Calculated properties

## PdNiSi2 [Pmn21], (100) surface, 8.5 Å film
DFT-PBEsol results
electronic density of states near the Fermi level (within about 0.2 eV): 0.399 states/eV per atom

## LuAuSn [F-43m], (110) surface, 11.8 Å film
DFT (r2SCAN) results
electronic density of states near the Fermi level (within about 0.2 eV): 0.370 states/eV per atom

## AlCu, (10-10) slab, parent-cubic {211} orientation, with a thickness of about 7 Å
revPBE results
electronic density of states near the Fermi level (within about 0.2 eV): 0.284 states/eV per atom

## TiSi [Cmmm]
WC results
electronic density of states near the Fermi level (within about 0.2 eV): 0.571 states/eV per atom
mean Fermi speed: 4.425 10⁵ m/s

## (11-20) C4Si3W surface [No. 156], 4.7 Å thick film
r2SCAN+SOC results
electronic density of states near the Fermi level (within about 0.2 eV): 0.205 states/eV per atom

## (100) NiPtSi2 surface [No. 31], 3.5 Å thick film
DFT (r2SCAN) results
electronic density of states near the Fermi level (within about 0.2 eV): 0.634 states/eV per atom

## FeGe2PdSr [No. 119]
DFT-PBEsol results
electronic density of states near the Fermi level (within about 0.2 eV): 0.769 states/eV per atom
spin polarization near the Fermi level: -25.69 %
maximum site-projected spin moment: 2.042 μ_B

## (001) bcc Fe surface, 12.7 Å thick film
DFT-PBEsol results
electronic density of states near the Fermi level (within about 0.2 eV): 1.183 states/eV per atom
spin polarization near the Fermi level: -6.39 %
maximum site-projected spin moment: 2.951 μ_B